Simulation summary

According to HSE06 hybrid DFT, the CuZr8 (100) surface [I4/mmm] (14.2 Å thick film) has a vacuum work function of 3.38 eV.